Pt dissolved in trigonal niobium subnitride (P-31m, No. 162) (rich limits from the elemental reference phases or the onset of spontaneous vacancy formation, neglecting secondary compound phases) was studied in PBEsol on r²SCAN geometries (remark: the same calculation in r2SCAN missed its lab check), where its equilibrium activation energy for diffusion by the Nb vacancy mechanism, relative to its most stable site (Nb-rich limit) equals 5.98 eV and its equilibrium activation energy Q for diffusion via Nb vacancies in the N-rich limit, measured from its lowest-energy site equals 4.37 eV.
Within RPBE on r²SCAN geometries, Ni dissolved in tetragonal Nb4N3 (I4/mmm, No. 139) (rich limits from the elemental reference phases or the onset of spontaneous vacancy formation, neglecting secondary compound phases) (remark: the same calculation in r2SCAN missed its lab check; this route is in doubt) is found to have an equilibrium activation energy for diffusion by the Nb vacancy mechanism, relative to its most stable site (Nb-rich limit) of 4.36 eV and an equilibrium activation energy Q for diffusion via Nb vacancies in the N-rich limit, measured from its lowest-energy site of 2.73 eV.